formula  symmetry  case  theory  remark  result  experiment
Cu3GeMg2  #194  Cd_Mg defect, substituted fraction x = 1/12  SCAN+rVV10  doubtful: it includes the strain energy of another functional's geometry  substitution energy 0.7 eV  -
(100) Cu2MnPt surface  #139  5.5 Å thick film  HSE06  -  theoretical band gap 0.0 eV  -
ordered Ba0.5Sr0.25Ca0.25  #216  -  r²SCAN  -  average DOS within approximately ±0.2 eV of the Fermi level 1.369 states/eV per atom  -
2H-YCuO2  P63/mmc  Au substituting for Y, 1 in 8  HSEsol  doubtful  theoretical widest DOS gap near the Fermi level EF 1.850 eV  undoped YCuO2 (phase not stated): optical gap 3.5 eV
Cr3Si  Pm-3n  In substituting for Si, 1 in 8  SCAN  -  average DOS within approximately ±0.4 eV of the Fermi level 0.667 states/eV per atom  -
ordered Mg0.25Hg0.5Zn0.25S  #156  Cu_Hg defect (site 2 of 2), substituted fraction x = 1/8  LDA  doubtful: the moment doesn't fit the electron count, so bands are partly filled on this k-mesh  cell spin magnetic moment 0.555 μ_B; maximum spin magnetic moment on a single atom 0.136 μ_B  -
Mo3N2  #166  C_N defect, substituted fraction x = 1/14  r²SCAN  -  unit-cell parameter a 2.853 Å; unit-cell edge length c 23.91 Å; mean dopant–neighbour distance over the 6 closest atoms 2.160 Å; ΔV/V (per-atom volumes) 0.288 %  -
K2MgS4Sn  #121  -  r2SCAN+rVV10  -  ΔEf -1.3 eV per atom  -
aluminum niobate (AlNbO4)  #109  Hg_Al defect, substituted fraction x = 1/6  HSE06  -  theoretical widest DOS gap near the Fermi level EF 2.845 eV  -
CN3Zr4  #123  B_C defect, substituted fraction x = 1/4  SevenNet-0 (machine-learned potential)  -  substitution energy 0.6 eV  -
In2Al4P5Sb  P3m1  neutral In interstitial, 36-atom cell  r²SCAN  doubtful  cell spin magnetic moment 0.321 μ_B; maximum spin magnetic moment on a single atom 0.007 μ_B  -
Ca6InO8  Fm-3m  neutral O vacancy (5-fold site), 30-atom cell  r²SCAN  -  mean radial shift ⟨Δr⟩ of the defect's first neighbours (negative if inward) 0.187 Å; max. displacement of host atoms 0.209 Å  -